{"compound": "OH-terminated α-cristobalite SiO2(101) bearing 4.9 single Si–OH groups per square nanometer", "system": "C atom (in C2H6Ga; bonded to 3 H and Ga; one of 2 alike) of the adsorbed product of the step O-H* + GaMe3 → O-GaMe2* + CH4, coverage 0.61 per nm²", "method": "HSE06 ΔSCF on r²SCAN+rVV10 geometries", "remark": "not checked against measurements; the product may have lower forms", "core-level C 1s binding-energy shift (relative to C bonded to 3 H and Ga in gaseous GaMe3) [eV]": -0.32}
{"compound": "alpha-Al2O3", "system": "Al-site Pd, charge +1, no free-carrier scattering, averaged over directions", "method": "HSE06 (partly with r²SCAN force constants) + T-matrix and Boltzmann transport", "remark": "the same calculation in r2SCAN missed its lab check on dopants that give free carriers; the defect's scattering is probably a little low", "threshold defect concentration (lowering the lattice thermal conductivity at 300 K by 10%) [cm⁻³]": 4e+19, "threshold defect concentration (lowering the lattice thermal conductivity at 300 K by 50%) [cm⁻³]": 6.4e+20}
{"compound": "pristine (100) surface of TiN", "system": "reaction Ru(dmbd)(CO)3 → Ru(dmbd)(CO)2* + CO* (Ru(dmbd)(CO)3 = tricarbonyl(2,3-dimethylbutadiene)ruthenium) at a full inhibitor layer of acetic acid (bound by AcOH → C2H3O2* + ½ H2; 5.6 per nm²), 1.78 nm² cell, gas at 10 Pa", "method": "transition-state theory on rev-vdW-DF2//r²SCAN+rVV10", "remark": "not checked against measurements; from a constrained structure, not a true saddle; its electronic state is in doubt; the final products' energy is unknown; with estimated vibrations", "log10 of the net rate per site in s⁻¹, ignoring competing reactions (150 °C)": -41.5, "log10 of the net rate per site in s⁻¹, ignoring competing reactions (250 °C)": -34.1, "log10 of the net rate per site in s⁻¹, ignoring competing reactions (350 °C)": -29.1}
{"compound": "gaseous FeCpMe(CO)⁺", "system": "quartet, cation of: carbonyl(cyclopentadienyl)(methyl)iron", "method": "ωB97M-V//ωB97X-D3(BJ)", "remark": "a ground state's spin is unsure", "electronic energy of the doublet relative to the quartet [eV]": 0.19}
{"compound": "NbAs", "space_group": "I4_1md", "system": "slip by [1-10] on (001), between atomic planes 1.97 Å apart", "method": "r²SCAN", "remark": "not checked against measurements", "unstable stacking fault energy (relaxed only along the normal) [mJ/m²]": 1512, "fraction of the slip at the energy's maximum (relaxed only along the normal)": 0.25, "greatest restoring stress (relaxed only along the normal) [GPa]": 19.61}
{"compound": "gaseous AsFBr", "system": "name: bromofluoroarsenic", "method": "binary-encounter-Bethe (BEB) theory on Hartree-Fock orbitals with an ωB97M-V threshold", "remark": "not checked against measurements", "peak total electron-impact ionization cross section [Å²]": 8.08, "electron energy at the peak of the ionization cross section [eV]": 70}
{"compound": "the Σ11 (110)/(-7 -7 12)[1-10] asymmetric tilt grain boundary in bcc W", "method": "LAK + Landauer transport", "remark": "the same calculation in r2SCAN missed its lab check", "specific resistance [fΩ m²]": 2.68, "mean electron reflection probability (incident from the (110) grain) [%]": 64.8, "mean electron reflection probability (incident from the (-7 -7 12) grain) [%]": 66.4, "Landauer conductance per area [×10¹⁵ S/m²]": 0.2451}
{"compound": "rutile-phase TiO2 containing 1 La and 1 V in place of Ti atoms per 8 formula units", "system": "lowest arrangement found, stress-free, space group P1, the ideal rutile cell's axes a ≤ b", "method": "PBEsol", "remark": "the same calculation in PBEsol on the r2SCAN+rVV10 structure missed its lab check; the rutile cell is partly reconstructed", "optical permittivity along a": 5.53, "optical permittivity along b": 5.49, "optical permittivity along c": 6.26}
{"compound": "SiGe (F-43m) with Tl on 1.56% of the Ge sites (3.7×10²⁰ cm⁻³)", "system": "ordered alloy, periodic array of neutral dopants, at the undoped r2SCAN lattice, no spin-orbit coupling", "method": "LAK on r²SCAN geometries", "remark": "the same calculation in HSE06 missed its lab check", "optical effective mass (undoped host with as many holes in rigid bands) [m_e]": 0.314, "unscreened plasma energy (undoped host with as many holes in rigid bands) [eV]": 1.27}
{"compound": "H-passivated Ge(110)", "system": "reaction SiH4(g) + H* → SiH3* + H2(g) (exchange with a surface group; the molecule's Si atom gives one of its own H atoms to the leaving group, and takes the surface's) at a surface Ge atom, 1.36 nm² cell", "method": "ωB97M-V//r²SCAN+rVV10 with a CCSD(T) cluster correction", "remark": "not checked against measurements", "adsorption energy before reaction (negative if bound) [eV]": -0.16, "reaction energy (from the separated reactants to the separated products) [eV]": -0.22, "reaction energy (from the separated reactants to the adsorbed products, before desorption) [eV]": -0.27, "desorption energy of the gaseous product [eV]": 0.05}
{"compound": "gas-phase dissociation CuH(dmap)⁻ → CuH⁻ + dmap", "system": "dmap: 1-dimethylamino-2-propoxo", "method": "ωB97M-V//ωB97X-D3(BJ)", "remark": "not checked against measurements", "dissociation energy at 0 K [eV]": 4.07}
{"compound": "H/Ru(0001) (θ = 1 ML, fcc hollows)", "system": "reaction MoCl5 → MoCl4* + Cl*, 1.01 nm² cell", "method": "rev-vdW-DF2//r²SCAN+rVV10", "remark": "r2SCAN+rVV10 missed its lab check on barriers", "transition-state energy (relative to the separated reactants) [eV]": -0.23}
{"compound": "surface-fluorinated monoclinic HfO2(-111) (F areal density 18.3 nm⁻²)", "system": "one impact of a neutral 15 eV Ar atom, incident along the normal, aimed at a point 0.1 Å from the middle of the widest gap between the top atoms, on a line that passes 1.73 Å from F 1.0 Å above the top and 1.85 Å from F 0.3 Å above the top, slab at 0 K", "method": "r²SCAN molecular dynamics", "remark": "the total energy wasn't well conserved; one trajectory, not a mean", "kinetic energy of the atoms that stay (at the run's end, after 168 fs) [eV]": 4.51, "gain in potential energy (at the run's end, after 168 fs) [eV]": 4.70, "energy carried off by the damping that stands for the surrounding solid (at the run's end, after 168 fs) [eV]": 0.86}
{"compound": "180° ferroelectric domain wall lying in the (21-30) plane of wurtzite Al0.333Ga0.667N", "system": "an IDB* with a kink every 2½ cells, whose step moves those kinks, one random arrangement of 216 sites", "method": "LDA on r²SCAN+rVV10 geometries", "remark": "not checked against measurements", "wall energy [mJ/m²]": 368}
{"compound": "amorphous gallium zinc oxide with an atomic Ga:Zn ratio of 5:1", "system": "Ga atom (neighbours O at 1.82, 1.84, 1.85 and 1.85 Å; nearest metal Ga at 3.07 Å), defect-free, quenched sample 1", "method": "HSE06 ΔSCF on r²SCAN geometries", "remark": "not checked against measurements; a learned potential made the glass", "core-level Ga 2p binding-energy shift (relative to its element's mean in the defect-free film) [eV]": 0.23}
{"compound": "Si(001)-(2×1), otherwise clean, 1 subsurface C atom under the site", "system": "reaction SiH3* → SiH2* + H* (decomposition of an adsorbed fragment; the group's H moves to a surface Si atom that is three or more bonds from its site, and its Si atom bonds to a surface Si atom that is two bonds from its site) at the two atoms of one dimer (Si-SiH3 and Si-H), 2.36 nm² cell", "method": "HSE06-D3(BJ)//r²SCAN+rVV10", "remark": "not checked against measurements; a state with two lone dangling bonds may have a lower, spin-polarized form", "reaction energy [eV]": -1.20}
{"compound": "amorphous indium zinc oxide with an atomic In:Zn ratio of 1:2", "system": "Zn atom (bonded to 4 O; 2.82 Å from the defect) at interstitial H (charge -1; as a hydroxyl; nearest metals In at 2.6 Å, Zn at 2.7 Å, In at 2.8 Å, Zn at 2.8 Å and Zn at 2.9 Å)", "method": "HSE06 on r²SCAN geometries", "remark": "such values missed their lab check; a learned potential made the glass; metals trap two of the electrons, and in HSE06 such forms are almost never as stable as charge +1; includes a lasting rearrangement of the glass", "quadrupole coupling C_Q of ⁶⁷Zn [MHz]": 14.7}
{"compound": "Cu2O", "space_group": "Pn-3m", "system": "Cl on O's site next to a vacancy of O, charge -1, atom: Cu with 1 Cl at 2.15 Å and 5 Cu at 2.34 to 2.65 Å, part of the defect", "method": "PBEsol ΔSCF on r²SCAN geometries", "remark": "such values missed their lab check, which had only other elements", "core-level Cu 2p binding-energy shift (relative to the perfect crystal) [eV]": -0.33}
{"compound": "B1 YS", "system": "r2SCAN structure", "method": "HSE06 + Boltzmann transport with a constant mean free path", "remark": "the same calculation in r2SCAN missed its lab check", "ordinary weak-field Hall coefficient at 295 K (negative if electron-like) [×10⁻¹⁰ m³/C]": -2.08}
{"compound": "wurtzite AlN", "system": "Y–vacancy defect pair (Y_Al–v_Al), net spin 2 μB at charge -1 and 1 μB at charge -2, in a metastable form at charge -1", "method": "HISS + one-dimensional multiphonon theory with HSE06 coupling", "remark": "from an extrapolated curve; other routes probably dominate; such values missed their lab check badly, and real capture can be far faster", "direct multiphonon capture cross-section at 300 K (hole capture at charge -2) [cm²]": 5.8e-21}
{"compound": "amorphous In-Zn oxide (In:Zn = 1:3)", "system": "O atom (neighbours Zn at 2.02 Å (which has 4 O), Zn at 2.04 Å (4 O), In at 2.13 Å (5 O), In at 2.57 Å (6 O), In at 2.62 Å (5 O); 1.77 Å from the defect) at an O vacancy (charge +2; the missing O was bonded to 3 In and 1 Zn; nearest metals In at 2.0 Å, In at 2.2 Å, In at 2.6 Å, Zn at 2.8 Å and Zn at 2.9 Å), 1 eV broadening, energy scale calibrated to ZnO's measured peak", "method": "LAK with a full core hole on r²SCAN geometries", "remark": "such values missed their lab check; a learned potential made the glass; includes a lasting rearrangement of the glass", "onset of the O K-edge absorption (where the cross-section reaches 0.25 Mb) [eV]": 531.02, "centroid of the O K-edge absorption (over 528 to 548 eV) [eV]": 538.39, "peak energy of the O K-edge absorption (1st of 3 peaks) [eV]": 532.5, "peak energy of the O K-edge absorption (2nd of 3 peaks) [eV]": 537.4, "peak energy of the O K-edge absorption (3rd of 3 peaks) [eV]": 547.2}
{"compound": "monoclinic ZrO2(-111), hydroxylated (4.5 bridging OH per nm²)", "system": "HfCl4 adsorbed on a full inhibitor layer of acetylacetone (enol) (bound by Hacac + OH* → C5H7O2* + H2O; 3.0 per nm²), less one molecule per cell,, 1.33 nm² cell", "method": "r²SCAN+rVV10", "remark": "not checked against measurements; the reference layer relaxed to a lower form", "molecular adsorption energy (negative if bound) [eV]": -2.04}
{"compound": "amorphous InGaZnO4 with a low mass density of 5.24 g cm⁻³", "system": "In atom (bonded to 6 O; 2.63 Å from the defect) at interstitial H (charge +1; as a hydroxyl; nearest metals In at 2.4 Å, In at 2.6 Å, Ga at 2.9 Å, Ga at 3.0 Å and Zn at 3.2 Å)", "method": "HSE06 on r²SCAN geometries", "remark": "such values missed their lab check, which had only other elements; a learned potential made the glass", "quadrupole coupling C_Q of ¹¹⁵In [MHz]": -260}
{"compound": "reaction BO(OH)(g) + e⁻ → BO⁻(g) + OH⁺(g) + e⁻", "method": "PBE0-D3(BJ)//ωB97X-D3(BJ)", "remark": "not checked against measurements", "thermochemical threshold energy at 0 K [eV]": 16.60}
{"compound": "F adatom on clean Ir(111)", "system": "coverage 0.98 per nm²", "method": "RPA@PBEsol//r²SCAN+rVV10", "remark": "not checked against measurements", "adsorption energy (negative if bound) [eV]": -2.65}
{"compound": "Ni2H", "space_group": "P-3m1", "method": "rev-vdW-DF2", "remark": "only collinear orders in a small cell were searched", "net magnetic moment per formula unit [μB]": 0.29, "largest atomic moment [μB]": 0.14}
{"compound": "glassy phosphosilicate network of composition Si32P4O74 with 0.125 P atoms per Si", "system": "reaction P=O + HF → P(F)-OH of one molecule with one P=O bond, at one 1.46 Å bond picked for a low transition state, with the attacked P bonded to 4 O, and the double bond's O to 1 P", "method": "r²SCAN+rVV10", "remark": "the glass is a bond-switching model; other bonds change too; the highest of 2 saddles; rough, as the saddle's unstable mode wasn't resolved", "zero-point correction to the transition-state energy (relative to the free gas and the empty glass) [eV]": 0.10}
{"compound": "the gas-phase dissociative electron attachment e⁻ + MoCp2Br2 → MoCpBr2⁻ + Cp", "method": "B2GP-PLYP-D3(BJ)//ωB97X-D3(BJ)", "remark": "not checked against measurements", "thermochemical threshold energy at 0 K [eV]": 1.39}
{"compound": "the gas-phase reaction Cu(NEt2) → CuH + EtN=CHMe", "method": "r²SCAN-D4//PBE0-D3(BJ)", "remark": "not checked against measurements", "activation enthalpy at 298 K (one step) [kJ/mol]": 134.9}
{"compound": "rutile TiO2", "space_group": "P4_2/mnm", "system": "Ti-site Nb", "method": "HSE06", "distance from the Nb atom to its nearest neighbour, O (charge +1) [Å]": 1.95, "displacement of the Nb atom from the lattice site (charge +1) [Å]": 0.01, "distance from the Nb atom to its nearest neighbour, O (charge 0) [Å]": 1.91, "displacement of the Nb atom from the lattice site (charge 0) [Å]": 0.05}
{"compound": "Pd", "space_group": "Fm-3m", "system": "O trapped at a vacancy, O next to 3 Pd, including the vacancy's formation, O taken from O2 gas", "method": "r²SCAN+rVV10 on rescaled r²SCAN geometries", "remark": "not checked against measurements; run without spin, though r2SCAN would give the crystal moments", "solution energy (without zero-point energy) [eV]": 0.99, "solution energy (with zero-point energy from r2SCAN) [eV]": 1.01}
{"compound": "Si0.5Ge0.5(100)-(2×1), with one H on each dimer atom", "system": "etch step (*Ge)2(*SiH)GeH + O(g) → (*Ge)2(*SiH)Ge• + OH(g) (O• taking H), 1.22 nm² cell", "method": "RPBE//r²SCAN+rVV10", "remark": "r2SCAN+rVV10 missed its lab check on barriers; a spin crossing wasn't calculated; a structure isn't fully relaxed; no saddle was found; one random arrangement of the alloy; other bonds change too; semilocal DFT tends to lower or remove radicals' barriers", "overall barrier (largest rise from any state to a later one, desorption included) [eV]": 2.06}